DFT results

wurtzite AlN (space group P63mc), Ge on N's site, charge 0, spin 1/2, about C1 symmetry, nucleus: Al with 3 N at 1.85 to 1.88 Å and 1 Ge at 2.28 Å, 2.28 Å from the atom with the most spin | DFT-HSE06 (remark: the isotropic part lacks core polarization) | aluminum-27 A-tensor principal value closest to zero 87.7 MHz | principal ²⁷Al hyperfine coupling of second-largest magnitude 88.8 MHz | largest-magnitude principal component of A(²⁷Al) 143 MHz
alpha-Al₂O₃, vacancy on the Al sublattice (V_{Al}), charge 0, spin 3/2, about C3 symmetry, nucleus: Al with 6 O at 1.84 to 1.99 Å, 1.87 Å from the atom with the most spin, mean of 3 alike | DFT-HSE06 (remark: the ground state is unsure; the isotropic part lacks core polarization) | aluminum-27 A-tensor principal value closest to zero -5.77 MHz | principal ²⁷Al hyperfine coupling of second-largest magnitude -6.86 MHz | largest-magnitude principal component of A(²⁷Al) -7.26 MHz
α-quartz SiO₂, Al atom occupying a Si lattice site (Al_{Si}), charge +1, spin 1, about C2 symmetry, nucleus: Al with 4 O at 1.67 to 1.80 Å, part of the defect, 1.8 Å from the atom with the most spin | DFT-HSE06 (remark: HSE06, which gave the structure, may spread the hole too far; the isotropic part lacks core polarization) | aluminum-27 A-tensor principal value closest to zero -25.2 MHz | principal ²⁷Al hyperfine coupling of second-largest magnitude -25.7 MHz | largest-magnitude principal component of A(²⁷Al) -27.7 MHz
wurtzite GaN (space group P6₃mc, no. 186), complex formed by a vacancy on the Ga sublattice and an Al atom occupying a Ga lattice site (V_{Ga}–Al_{Ga}), charge -1, spin 1, about C1 symmetry, nucleus: Al with 4 N at 1.80 to 1.92 Å, part of the defect, 3.87 Å from the atom with the most spin | DFT-HSE06 (remark: the isotropic part lacks core polarization) | aluminum-27 A-tensor principal value closest to zero -1.26 MHz | principal ²⁷Al hyperfine coupling of second-largest magnitude -1.82 MHz | largest-magnitude principal component of A(²⁷Al) -1.92 MHz